DFT results

- amorphous In-Ga-Zn oxide (In:Ga:Zn = 2:3:1), Ga atom (bonded to 5 O; 2.50 Å from the defect) at an O vacancy with one H 6.0 Å away (charge -1; as H on metal; the missing O was bonded to 1 In and 2 Ga; the metals nearest to the vacant site are In at 2.0 Å, Zn at 2.3 Å, Ga at 2.5 Å, Ga at 3.0 Å and In at 3.1 Å): r2SCAN (remark: not checked against measurements; a learned potential made the glass; it may ionize in a larger cell; metals trap two of the electrons, and in HSE06 such forms are almost never as stable as charge +1; without the cell's charged background, about 0.2 eV higher per unit of positive charge; with the core hole its sign may differ) Ga 1s binding energy shift in the initial-state approximation, relative to the Ga mean in the pristine film -0.04 eV, Ga 1s BE shift (initial state only, same atom, defective minus pristine) -0.16 eV